Calculated properties

r2SCAN ΔSCF on r2SCAN+rVV10 geometries predicts that a C atom (bonded to 3 H and N; one of 2 alike) of intact adsorbed SiMe3(NMe2) on bare a-Al2O3 surface (surface concentration Γ = 0.90 nm⁻²) (remark: its lab check passed, but had no case like this; one small patch, and a learned potential made the glass; at best metastable, as a reacted form is lower) has a C 1s binding energy (referenced to the vacuum level of the adsorbate-free surface, calibrated to one measured line) of 291.77 eV.
r²SCAN predicts that an O atom (bonded to 2 In, 1 Ga and 1 Zn; 2.75 Å from the defect) at an O vacancy holding one H (charge +1; as H on metal; the missing O was bonded to 1 In, 1 Ga and 1 Zn; nearest metals Ga at 1.7 Å, In at 2.3 Å, Zn at 2.4 Å, In at 3.3 Å and Zn at 3.3 Å) in In-Ga-Zn oxide (amorphous, 2:1:2 metal atomic ratio) (remark: not checked against measurements; a learned potential made the glass; without the cell's charged background, about 0.2 eV higher per unit of positive charge; with the core hole its sign may differ) has an initial-state ΔBE(O 1s) vs. the O mean in the defect-free film of 0.73 eV and a change in the atom's initial-state O 1s binding energy on introducing the defect of 0.05 eV.
harmonic transition-state theory on RPBE//rev-vdW-DF2 predicts that the reaction TaF5* → TaF4* + F* on Si-terminated TaSi2(10-12) precovered with 15.7 F per nm² (1.53 nm² cell) (remark: the surface itself rearranges; the layer rearranges into a lower form than its reference; an adsorbed state may be short-lived; it may split as it lands; the layer has a lower arrangement that the search missed; counts from the reactant's rearranged layer; the search may have missed a lower arrangement of the layer; may include a further rebuilding of the surface; may be too fast, as any rise to the separated fragments isn't counted; the reactant is unbound in this method, so this means little) has a log10 of the forward rate constant in s⁻¹ at 200 °C of 6.3, a log10 of the forward rate constant in s⁻¹ at 300 °C of 7.3 and a log10 of the forward rate constant in s⁻¹ at 400 °C of 8.1.
harmonic transition-state theory on optB88-vdW//rev-vdW-DF2 predicts that the reaction Rh(acac)(cod)* → Rh(acac)* + cod* on Rh(111) precovered with 11.4 Al per nm² (1.57 nm² cell, acac: acetylacetonate, cod: 1,5-cyclooctadiene) (remark: the same calculation in rev-vdW-DF2 missed its lab check on clean surfaces' barriers; the layer has a lower arrangement that the search missed; the barrier may be far too high, as the path may not begin at the reactant's lowest pose; the saddle has no imaginary mode on a rigid slab; the surface itself rearranges; the search may have missed a lower arrangement of the layer; may be too fast, as any rise to the separated fragments isn't counted) has a log₁₀ of the surface reaction probability per collision from the gas phase at 300 °C of 0.0.
HSE06 ΔSCF predicts that an O atom (bonded to 1 Ga at 1.80 Å and 2 Zn at 1.91 to 2.00 Å; 0.8 Å from the defect's centre; 2.6 Å into the amorphous InGaZn4O7 from the interface) at an O vacancy (charge +2; 2.0 Å into the amorphous InGaZn4O7 from the interface) in a stack of a-HfO2/a-InGaZn4O7 stack (remark: atoms' shifts narrowly missed their lab check; one small model of the interface; includes a wider rearrangement of the stack; atoms move off their sites) has a change in the same atom's O 1s binding energy on introducing the defect of 0.35 eV.
r²SCAN predicts that a Ga atom (bonded to 4 O; 3.97 Å from the defect) at an O vacancy (charge +2; the missing O was bonded to 2 Ga and 1 Zn; nearest metals Zn at 2.1 Å, Ga at 2.4 Å, Ga at 2.6 Å, Ga at 2.9 Å and Ga at 3.2 Å) in gallium zinc oxide (amorphous, 5 Ga per 1 Zn) (remark: not checked against measurements; a learned potential made the glass; without the cell's charged background, about 0.2 eV higher per unit of positive charge; with the core hole its sign may differ) has an initial-state ΔBE(Ga 1s) vs. the Ga mean in the defect-free film of 0.42 eV and a change in the atom's initial-state Ga 1s binding energy on introducing the defect of 0.04 eV.
r2SCAN with semicore states gives an O atom (bonded to 4 Zn at 1.91 to 2.05 Å) in indium zinc oxide (amorphous, 1 In per 5 Zn) (melt-quench model no. 4, without defects) (remark: such values missed their lab check; a learned potential made the glass) a C_Q(¹⁷O) of 1.81 MHz.
LAK on r2SCAN geometries predicts that a Zn atom (bonded to 5 O; 2.81 Å from the defect) at interstitial H (charge -1; as a hydroxyl; nearest metals Zn at 2.4 Å, In at 2.5 Å, Zn at 2.8 Å, Zn at 2.8 Å and Zn at 2.9 Å) in amorphous In-Zn oxide (In:Zn = 2:1) (remark: such values missed their lab check; a learned potential made the glass; it may ionize in a larger cell; metals trap two of the electrons, and in HSE06 such forms are almost never as stable as charge +1; includes a lasting rearrangement of the glass) has a C_Q(⁶⁷Zn) of -23.1 MHz.
GGA-PBEsol gives substitutional Co (Ni site) at the (011) twin boundary of NiSi in the MnP structure (solute coverage 1.51 atoms/nm²) (remark: not checked against measurements; the solute's site lies off the boundary plane) an E_seg (best site, relative to the matching site in bulk NiSi, negative if bound) of -0.02 eV.
HISS predicts that a pair made of an Al-on-Ga substitution and interstitial O in InGaZnO4 (indium gallium zinc oxide) [P2/m, monoclinic] (ordered cation arrangement, net magnetization 1 μB (q = -1), 0 μB (q = -2), local-minimum rather than ground-state structure for q = -2) (remark: one charge is never the lowest (negative U); the pair isn't bound at some charges; such values missed their lab check) has a Franck-Condon photoionization energy for electron release from charge -2 of 2.71 eV and an E_em for hole capture at q = -2 (vertical, if radiative) of 1.34 eV.
r2SCAN ΔSCF on r2SCAN+rVV10 geometries gives a Si atom (in Cl3Si; bonded to 3 Cl, and to C of the surface) of reacted SiCl4 (split into Cl3Si (on C and Si) and Cl (on Si)) on 4H-SiC slab with a bare (11-20) face (surface concentration Γ = 0.93 nm⁻²) (remark: its lab check passed, but had no case like this; other products may be lower) an initial-state contribution to the Si 2p3/2 core-level shift relative to the substrate peak of 2.73 eV.
r2SCAN molecular dynamics gives the recoil ejection of TiCl3 from the surface of Cl/TiN(100) at a coverage of 16.8 atoms/nm² on the initially bare surface (one run with TiCl3 recoiling as a unit at an initial 2.662 eV along the outward normal, bound to the surface by 3 Ti–Cl bonds, its Ti starting 1.69 Å below the uppermost atom, 0.71 nm² supercell at 0 K) (remark: may be off, as the trajectory didn't conserve energy well) a kinetic energy of TiCl3 along the surface normal at t = 30.45 fs of 1.95 eV, a kinetic energy of TiCl3 along the surface normal at t = 66.94 fs of 0.96 eV, a kinetic energy of TiCl3 along the surface normal at t = 131.5 fs of 0.25 eV, a kinetic energy of TiCl3 along the surface normal at t = 235.36 fs of 0.19 eV and a kinetic energy of TiCl3 along the surface normal at t = 330.79 fs of 0.22 eV.
LC-ωPBE-D3(BJ)/SMD//B3LYP-D4 predicts that the reaction of Si(OH)F2-OH with the HF2⁻ ion in water that breaks the Si-O bond (3 additional explicit water molecules, 1 M etchant, associative mechanism) (remark: this method missed its lab check; the change with temperature is unreliable) has a log10 of the per-bond transition state theory rate in s⁻¹ at 80 °C in 1 M etchant of 7.0.
GGA-PBEsol gives a single Ag adatom at an A step (with a square microfacet) of Cu(111) (remark: the same calculation in r2SCAN+rVV10 missed its lab check on metal adatoms) an adatom adsorption energy at the lower step edge, referenced to the isolated atom (negative if bound) of -3.136 eV.
TASK predicts that interstitial oxygen near the HfO2/Ge(001) heterointerface (0.5 Å into the Ge from interface 1, the upper (001) face of Ge against HfO2, bonded to 2 Ge at charge +2, bonded to 1 Ge + 1 Hf at charge -2) (remark: one site in one model; shallow levels aren't counted; includes a wider rearrangement of the stack; the defect moves or rebonds away from this site; its depth differs with its charge) has a thermodynamically stable charge state with the Fermi level at the Ge valence band maximum of 2 e and a stable charge state with the Fermi level at the conduction band minimum of Ge of -2 e.
r2SCAN+rVV10//rev-vdW-DF2 gives the reaction TiF4* → TiF3* + F* on Al-terminated γ-TiAl(110) precovered with 6.6 C2H5 per nm² (1.37 nm² cell) (remark: the same calculation in rev-vdW-DF2 missed its lab check on clean surfaces' barriers; the surface itself rearranges; the layer rearranges into a higher form than its reference, and a lower one may exist; may include a further rebuilding of the surface; the slab's lower magnetic state isn't used) a transition-state energy relative to the adsorbed reactant of 0.22 eV and a change in apparent activation energy relative to the clean surface, both measured from the gas phase of 1.22 eV.
HSE06 on r2SCAN geometries gives Al-substituted CdTe (F-43m, 6.25% Al occupancy on the Cd site, 9.0×10²⁰ cm⁻³) (periodic doping, neutral charge state, lattice vectors held at pristine r2SCAN+rVV10 values, SOC off) (remark: this method missed its lab check; the sampled k-points may miss some valleys) a Fermi level position with respect to the valence band edge (E_F − E_v) of 2.645 eV, an increase in the optical gap ΔE_g,opt of 1.240 eV, a m*_opt (electrons) of 0.361 m₀ and a plasma energy E_p without background dielectric screening of 1.86 eV.
HSE gives an Al-on-Sb substitution in orthorhombic diantimony trisulfide (4c Wyckoff site, 5 S neighbors at an average of 2.70 Å, chemical potentials referenced to the elemental phases (Δμ_i = 0)) (remark: a lower state may be missing; not checked against measurements) a formation energy for E_F in the middle of the band gap of -1.88 eV, a defect charge state q (E_F at midgap) of 0.00 e, a charge-state 0 formation energy (E_F at the VB maximum) of -1.88 eV and a charge-state -2 formation energy (E_F at the VB maximum) of 1.26 eV.
HISS gives a Si DB backed by three Si atoms near the Si(001)/HfSiO4 interface (0.5 Å into the Si from interface 2, the lower (001) face of Si against HfSiO4, total charge 0, reaction: Si-Cl + H2O → Si-OH + HCl) (remark: one path at one site in one model; not checked against measurements) an energy difference between final and initial states, E_f − E_i of 1.38 eV.
r2SCAN+rVV10 gives Zr/InSe monolayer with one upper-face Se monovacancy (one Zr atom, no substrate) (relaxed adsorption geometry, approach from above) (remark: this method missed its lab check) a Δz from the sheet mid-plane (positive upward) of 3.21 Å.
r2SCAN+rVV10//rev-vdW-DF2 predicts that the reaction Ru(chd)(CO)3* → Ru(chd)(CO)2* + CO* on Ru(10-15) precovered with 5.9 CO per nm² (1.69 nm² cell, chd: 1,3-cyclohexadiene) (remark: the same calculation in rev-vdW-DF2 missed its lab check on clean surfaces' barriers) has a transition-state energy relative to the adsorbed reactant of 0.12 eV.
r²SCAN gives an In atom (bonded to 5 O; 2.80 Å from the defect) at interstitial H (charge +1; as a hydroxyl; nearest metals In at 2.7 Å, In at 2.7 Å, In at 2.8 Å, Ga at 3.0 Å and Ga at 3.4 Å) in indium gallium oxide (amorphous, 1 In per 1 Ga) (remark: not checked against measurements; a learned potential made the glass; without the cell's charged background, about 0.2 eV higher per unit of positive charge; with the core hole its sign may differ) an initial-state ΔBE(In 1s) vs. the In mean in the defect-free film of 0.27 eV and a change in the atom's initial-state In 1s binding energy on introducing the defect of 0.36 eV.
HSE06 ΔSCF gives a C atom (bonded to 1 H at 1.09 Å and 3 Si at 1.88 Å; bonded to the added H; 4.0 Å into the 4H-SiC from the interface) at interstitial H (charge +1; 2.9 Å into the 4H-SiC from the interface) in a stack of SiO2 on (1-100) 4H-SiC (remark: atoms' shifts narrowly missed their lab check; one small model of the interface) a change in the same atom's C 1s binding energy on introducing the defect of 0.89 eV.
transition-state theory with Eckart tunneling on PBE0-D3(BJ)//ωB97X-D3(BJ) predicts that the gas-phase insertion WH2Cp2 + SiHCl → WH(SiH2Cl)Cp2 (remark: the same calculation in ωB97M-V missed its lab check on rates; overstated, as the saddle lies below the reactants; may be far slower at low pressure) has a log₁₀ of the second-order rate constant (cm³ molecule⁻¹ s⁻¹) in the infinite-pressure limit at 100 °C of -9.5, a log₁₀ of the second-order rate constant (cm³ molecule⁻¹ s⁻¹) in the infinite-pressure limit at 200 °C of -9.8, a log₁₀ of the second-order rate constant (cm³ molecule⁻¹ s⁻¹) in the infinite-pressure limit at 300 °C of -10.4 and a log₁₀ of the second-order rate constant (cm³ molecule⁻¹ s⁻¹) in the infinite-pressure limit at 400 °C of -10.9.
ωB97M-V/SMD//B3LYP-D4 predicts that H3PO4-facilitated water attack on cluster-modeled SiCN (SiF3-NHSi(CH3)3) with Si-N bond rupture in an aqueous medium (3 additional explicit water molecules, 1 M etchant, associative mechanism) (remark: this method missed its lab check; the change with temperature is unreliable; ωB97M-V's Si-N barriers are far below those from measured etch rates) has a Gibbs energy of activation at 80 °C taken as the largest increase from the reactants or any preceding minimum of 59.7 kJ mol⁻¹, a log10 of the per-bond transition state theory rate in s⁻¹ at 80 °C in 1 M etchant of 4.0, a Gibbs energy of activation at 160 °C taken as the largest increase from the reactants or any preceding minimum of 61.0 kJ mol⁻¹ and a log10 of the per-bond transition state theory rate in s⁻¹ at 160 °C in 1 M etchant of 5.6.
r²SCAN predicts that a pair made of a C-on-S substitution and a Re-on-Mo substitution in 2H-moly disulfide [P63/mmc, hexagonal] (2H polytype, at the measured lattice, charge 0, Cs symmetry, local vibrational mode: the 3rd highest of 3) has a fractional contribution of the defect's carbon atom to the kinetic energy of the mode of 0.90, a fraction of the mode's kinetic energy on a Mo atom 2.05 Å from the defect's C atom (larger fraction of 2 such atoms) of 0.03, a mode KE fraction on one Mo at 2.05 Å from defect C (lower of 2 values) of 0.03 and a tilt of the defect C atom's oscillation direction away from the c-axis of 40 °.
r2SCAN ΔSCF on HSE06 geometries predicts that an N atom (bonded to 2 Al at 1.87 to 1.89 Å and 2 Ga at 1.95 to 1.99 Å; 3.3 Å from the defect's centre; 4.1 Å into the Al0.25Ga0.75N from the interface at the Ga face (0001) of Al0.25Ga0.75N) at an N vacancy (charge -1; 4.0 Å into the Al0.25Ga0.75N from the interface at the Ga face (0001) of Al0.25Ga0.75N) in a stack of Al2O3 layer on the (0001) surface of Al0.25Ga0.75N (remark: atoms' shifts narrowly missed their lab check; one small model of the interface; the glass has partly ordered) has a change in the same atom's N 1s binding energy on introducing the defect of -0.77 eV.
LAK on r2SCAN geometries gives an O atom (bonded to 1 In, 2 Ga and 1 Zn at 1.84 to 2.24 Å) in In-Ga-Zn oxide (amorphous, 1:4:1 metal atomic ratio) (melt-quench model no. 4, without defects) (remark: such values missed their lab check; a learned potential made the glass) a C_Q(¹⁷O) of 2.83 MHz.
G0W0@ωB97X-D3(BJ)//ωB97X-D3(BJ) gives gaseous GeClI3 (name: chlorotriiodogermane) (remark: not checked against measurements) a binding energy of occupied level 7, counted from the highest, with levels of like energy grouped of 21.6 eV, a binding energy of occupied level 8, counted from the highest, with levels of like energy grouped of 22.6 eV and a binding energy of occupied level 9, counted from the highest, with levels of like energy grouped of 25.6 eV.
r²SCAN gives a near-interface O_i at the GaN(0001)/Al2SiO5 interface (0.0 Å into the amorphous Al2SiO5 from interface 2, the N face, (000-1), of GaN against Al2SiO5, bonded to 1 Al + 3 Ga at charge +2, bonded to 1 Ga + 2 Si at charge -2) (remark: one site in one model; includes a wider rearrangement of the stack; the defect moves or rebonds away from this site; its depth differs with its charge; the same calculation in HSE06 missed its lab check) a Hubbard U of the defect level, U_eff, with q = +1 as the middle charge state of -2.45 eV.
r2SCAN+rVV10//rev-vdW-DF2 predicts that N2H4(ads) → NH2NH(ads) + H(ads) on acetylacetonate-covered Ir(111) (3.1 ligands/nm²) (1.61 nm² cell, acac: acetylacetonate) (remark: the same calculation in rev-vdW-DF2 missed its lab check on clean surfaces' barriers; the layer rearranges into a lower form than its reference; the layer rearranges into a higher form than its reference, and a lower one may exist; the layer has a lower arrangement that the search missed; the barrier may be too high, as the path starts above the reactants' lowest state; the search may have missed a lower arrangement of the layer) has a reverse activation barrier from the separately adsorbed products of 0.55 eV.
r²SCAN gives Ga-for-Ru substitution in amorphous Ru50Ti50 (mean value over the sites sampled) (remark: this method missed its lab check; a learned potential made the glass; sites were chosen for an easy hop of the host's atom) a ΔQ relative to Ru self-diffusion (ΔE_m − E_b, vacancy mechanism, E_b > 0 for attraction) of -0.15 eV.